First-principles data

Crystal & Space group & Case & Functional & Remark & Result \\
\hline
a single Zn adatom on monolayer 1T-SnS2 & - & - & transition-state theory on PBEsol with r²SCAN+rVV10's prefactor & the same calculation in r2SCAN+rVV10 missed its lab check on barriers & per-path rate constant for hopping in the lowest-barrier direction at 25 °C 0.018 s⁻¹; per-path rate constant for hopping in the lowest-barrier direction at 100 °C 15 s⁻¹; per-path rate constant for hopping in the lowest-barrier direction at 250 °C 32000 s⁻¹; per-path rate constant for hopping in the lowest-barrier direction at 400 °C 2.2e+06 s⁻¹ \\
reaction Mo(CH2CHCH2)Cp(CO)2* → Mo(CH2CHCH2)(CO)2* + (Cp)* on Mo(110) precovered with 1.1 (Cp) per nm² & - & 1.75 nm² cell & harmonic transition-state theory on optB88-vdW//rev-vdW-DF2 & the same calculation in rev-vdW-DF2 missed its lab check on clean surfaces' barriers; the saddle has no imaginary mode on a rigid slab; a lower path may have been missed; DFT didn't follow the whole path; may be too fast, as any rise to the separated fragments isn't counted & log10 of the reactive sticking coefficient at 300 °C, neglecting site blocking by the layer 0.0 \\
(0001) surface of β-Si3N4 terminated by NH2 (6.0 nm⁻²) and NH (6.0 nm⁻²) & - & etch step (*N)2(*NH)Sn(NH2) + HCl(g) → (*N)2(*NH)SnCl + NH3(g) (HCl replacing NH2; Sn in place of the reacting Si atom), 1.50 nm² cell & HSE06-D3(BJ)//r²SCAN+rVV10 & r2SCAN+rVV10 missed its lab check on barriers; a higher saddle may lie on the way; the saddle covers only a later part of the step; the saddle covers only part of the step & reverse barrier height measured from the adsorbed product state 0.28 eV \\
alpha-quartz GeO2 & - & vacancy–Y complex (V_O–Y_Ge), charge +1, atom: O with 1 Ge at 1.71 Å and 1 Y at 2.07 Å, 2.1 Å from the defect & DFT (r2SCAN) & - & O Bader charge q (ground state) -1.28 e; Bader charge difference Δq of O (defective minus pristine crystal) -0.02 e \\
pristine (110) surface of rutile TiO2 & - & ordered monolayer of the thiol C11H24S (R-SH → RS* + H*, R = undecyl, H* on a surface anion), 5.23 molecules per nm², 2 per cell & optB88-vdW on rev-vdW-DF2 geometries & not checked against measurements; sensitive to the slab's thickness; not every molecule is bonded to the surface; protons moved, so the layer isn't quite the equation's product & average reaction energy per adsorbate (uncoated surface and gas as reference, negative = favourable) -1.93 eV \\
scission of a ring bond in cyclo[CCCHCHCHCH]*, yielding CCHCHCHCHC*, on Ir(100) & - & - & harmonic transition-state theory on rev-vdW-DF2 & this method missed its lab check on barriers & log10 of the rate constant of the forward reaction in s⁻¹ at 200 °C -4.3; log10 of the rate constant of the forward reaction in s⁻¹ at 300 °C -1.2; log10 of the rate constant of the forward reaction in s⁻¹ at 400 °C 0.9; 300 °C reverse rate constant, log10(k/s⁻¹) 0.3 \\
amorphous Ga-Zn oxide (Ga:Zn = 5:1) & - & O atom (bonded to 3 Ga at 1.84 to 2.03 Å) (the lower in coupling of 2 such), defect-free, quenched sample 4 & DFT (r2SCAN) & such values missed their lab check; a learned potential made the glass; the sign means little, as η is near 1 & ¹⁷O quadrupole coupling C_Q (eQV_zz/h) 4.31 MHz; quadrupole asymmetry parameter η 1 \\
near-interfacial Si DB (three back bonds to C) with added O in model 3 of a stack of SiO2 on {0001}-oriented 4H-SiC & - & 0.7 Å into the 4H-SiC from interface 1, the Si face, (0001), of 4H-SiC against SiO2 & hybrid DFT (HSE06) & one site in one model; the site was built around H, so may be tight; a lower structure may be missing; the passivant also bonds to other atoms; the defect moves or rebonds away from this site; not checked against measurements & Eb(O) at constant q = +1 (vs. free O atom, Eb > 0 means bound) 3.26 eV; E_bind relative to an isolated O atom (Fermi energy at the 4H-SiC VBM, positive for exothermic binding) 3.26 eV \\
W(110), with half a layer of O in threefold hollows (2×1) & - & band of the torsion of CH3 bonded to N (mixed with the W-N stretch of N bonded to two C and two W; one mode per cell) at the reacting site after the step SiMe3(NMe2) → SiMe3* + NMe2*, 1.1 nm² cell & rev-vdW-DF2 & such values missed their lab check in r2SCAN+rVV10; the product may have lower forms; less sure, as it couples to atoms that were held & vibrational frequency in the harmonic approximation 333 cm^-1 \\
Tl-doped GaAs (F-43m, 6.25% of Ga sites substituted, 1.4×10²¹ cm⁻³) & - & periodic array of neutral dopants, at the undoped r2SCAN lattice, no spin-orbit coupling & DFT (r2SCAN) & not checked against measurements & doped-to-undoped conduction band velocity ratio at the filling level for one electron per dopant, corrected for supercell band folding 1; unfolded conduction-band spectral weight at the Fermi level expected for one electron per dopant 95 %; contribution of thallium orbitals to the conduction band at the hypothetical Fermi surface for one electron per dopant 7.3 %; site-projected conduction-band weight (replaced atom, before doping, at the level reached with one electron per dopant) 3.9 % \\
hexagonal Ti2AlC & No. 194 & vacancy-assisted Y migration, on Al's site, paired with a vacancy of Al & DFT (r2SCAN) & this method missed its lab check & Q at fixed vacancy concentration 0.81 eV \\
SiO2 on Si0.75Ge0.25(001) with the in-plane lattice parameter of the Si0.75Ge0.25 fixed to that of Si & - & Si dangling bond (backed by two Si and one Ge, a centre of the Pb family) with B in place of the Si near the interface, 0.9 Å into the Si0.75Ge0.25 from interface 1 & DFT (r2SCAN) & one site in one model; shallow levels aren't counted & stable charge state for EF from EV to EC in Si0.75Ge0.25 0.00 e \\
short-circuited Pt(111)/wurtzite Al0.67Sc0.33N(0001)/Pt(111) capacitor & - & 8 cation planes thick, ordered alloy with zigzag chains of the rarer cation, fcc Pt strained to fit the film, abrupt single-domain model, polarized from bottom to top, with one N vacancy in the outermost layer at the bottom interface, one per 55 Å², neutral cell, planes counted from the interface that the polarization points away from & r²SCAN+rVV10 & not checked against measurements & ΔE_band relative to EF at cation plane no. 1 (defective − defect-free) -0.39 eV; ΔE_band relative to EF at cation plane no. 2 (defective − defect-free) -0.17 eV; ΔE_band relative to EF at cation plane no. 3 (defective − defect-free) -0.09 eV; ΔE_band relative to EF at cation plane no. 4 (defective − defect-free) -0.08 eV; ΔE_band relative to EF at cation plane no. 5 (defective − defect-free) -0.07 eV; ΔE_band relative to EF at cation plane no. 6 (defective − defect-free) -0.05 eV \\
hydrolysis of the Si–O bond in the SiO2 cluster model SiF3-OSi(OH)3 by H2O in aqueous solution & - & 1 further explicit water, in pure water, associative path & LC-ωPBE-D3(BJ)/SMD//B3LYP-D4 & this method missed its lab check; the change with temperature is unreliable; the vibrations don't confirm a saddle & base-10 logarithm of the per-bond Eyring rate (s⁻¹) in neat water at 80 °C 4.2; base-10 logarithm of the per-bond Eyring rate (s⁻¹) in neat water at 160 °C 4.3 \\
orthorhombic RhSi & No. 62 & Rh-site Cu (Cu_Rh), rich limits set by the pure elements or spontaneous vacancies, ignoring other compounds & PBEsol on r²SCAN geometries & not checked against measurements & Cu impurity formation energy in the Rh-rich limit, referenced to bulk Cu 1.64 eV; Cu impurity formation energy in the Si-rich limit, referenced to bulk Cu -0.13 eV \\
fluorinated monoclinic HfO2(-111) surface (18.3 F/nm²) & - & O atom (bonded to O and 3 Hf of the surface) of adsorbed atomic O, coverage 0.76 per nm² & r²SCAN ΔSCF on r²SCAN+rVV10 geometries & its lab check passed, but had no case like this; the surface is metastable, as it has a lower form; a bond of the surface opens & O 1s initial-state shift vs. the substrate line 2.58 eV \\